Calculated properties

CaRh3B2 (calcium rhodium boride) in P6/mmm, (10-10)-oriented surface by PET-MAD → ETS for N2 dissociation (relaxed and evaluated with an ML potential) 1.06 eV, ΔE_ads of undissociated N2 (relaxed and computed with an ML potential) -1.11 eV, N2 dissociation final-state energy EFS (adjacent fragments, ML potential energies and geometries) -0.47 eV
SnTaS2 in P63/mmc by r²SCAN → mass density 7.18 g cm⁻³, E_compound − E_competing phases 2 meV/atom, atomisation energy per atom 5.23 eV per atom, electronic density of states at the Fermi level N(EF) 0.25 per eV per atom; vs measured: density = 7.31 g/cm³ (density from cell, neutron powder diffraction)
cesium hexafluoroaurate in F-43m by r²SCAN → calculated smallest direct gap 3.07 eV
PbBiO(PO4) in P-1 by r²SCAN → self-trapped hole level depth 1.88 eV, hole self-trapping energy 0.74 eV
LiBe2AlO4 (lithium beryllium aluminum oxide) in R-3m by r²SCAN → volume per atom 7.5 A^3/atom
ThRu3B2 (thorium ruthenium boride) in P6/mmm, (11-21)-oriented surface by r²SCAN+rVV10 → surface energy γ 2.42 J m⁻²
(110)-oriented AcSi2P2N7 surface in Pmn21 by r²SCAN → surface energy γ 1.77 J m⁻²
BaCO3 in R3m by r²SCAN → hole self-trapping energy 0.73 eV, self-trapped hole level depth 1.84 eV
CdBe3Se4 (cadmium beryllium selenide) in I-42m by r²SCAN+rVV10 → volume per atom 19.5 A^3/atom
Mg2P2Se6 in R-3 by r²SCAN+rVV10 → mass density 4.06 g cm⁻³, atomisation energy per atom 3.42 eV per atom
NiPaTe (nickel protactinium telluride) in P4/nmm by r²SCAN → mass density 9.37 g cm⁻³, E_compound − E_competing phases 206 meV/atom, atomisation energy per atom 4.96 eV per atom, electronic density of states at the Fermi level N(EF) 0.47 per eV per atom
Cs3Ag3I2Br4 in I-4m2, element: Ag, temperature: 600, vacancies: 0 by PET-MAD corrected by r²SCAN+rVV10, by classical dynamics (remark: the mean slope of a curved Arrhenius plot) → activation energy for Ag diffusion in the perfect crystal from MD with a DFT-corrected potential 0.11 eV